{"formula": "SnCdSbAs", "sg": "I212121, no. 24", "xc": "r2SCAN + SOC", "remark": "The undoped crystal's own electrons and holes change the coefficient by 10 μV/K or more up to 10¹⁹ per cm³ at 300 K, up to 10¹⁹ at 600 K and up to 10²⁰ at 900 K, and the second set's often at heavier doping and lower temperature too. Those values, of which some even have their sign reversed, hang on the gap, and on giving electrons and holes the same relaxation time. r2SCAN usually makes a gap too narrow. HSE06 gives these bands a gap of 0.01 eV", "undoped Seebeck coefficient with scattering by density of states (300 K) [μV/K]": -81, "undoped Seebeck coefficient with scattering by density of states (600 K) [μV/K]": -56, "undoped Seebeck coefficient with scattering by density of states (900 K) [μV/K]": -44}
{"formula": "ordered Ba0.5Sr0.5AgSF", "sg": "P4mm, no. 99", "xc": "r2SCAN + SOC", "undoped Seebeck coefficient with scattering by density of states (900 K) [μV/K]": -953}
{"formula": "BaPt2S4 (barium platinum sulfide)", "sg": "P21/m, no. 11", "xc": "r2SCAN + SOC", "remark": "The undoped crystal's own electrons and holes change the coefficient by 10 μV/K or more up to 10¹⁸ per cm³ at 900 K, and the second set's often at heavier doping and lower temperature too. Those values hang on the gap, and on giving electrons and holes the same relaxation time. r2SCAN usually makes a gap too narrow. HSE06 gives these bands a gap of 2.12 eV", "undoped Seebeck coefficient with scattering by density of states (900 K) [μV/K]": -749}
{"formula": "ordered Ge0.125Si0.875", "sg": "P-43m, no. 215", "xc": "HSE06 + SOC", "undoped Seebeck coefficient with scattering by density of states (600 K) [μV/K]": -267, "undoped Seebeck coefficient with scattering by density of states (900 K) [μV/K]": -99}